Calculated properties

1. tetragonal Ca<sub>3</sub>La<sub>4</sub> in I4/mmm: SOGGA (remark: doubtful: it includes the strain energy of another functional's geometry) energy of formation 0.06 eV/atom